Computed values

crystal & symmetry & functional & remark & E$_{form}$ [eV atom⁻¹] \\
\hline
tetragonal Sn$_2$CuZr & P4/nmm & vdW-DF-C09 & doubtful: it includes the strain energy of another functional's geometry & -0.36 \\
monoclinic GeSiN$_2$O & P2$_1$ & DFT (PBEsol) & - & -1.14 \\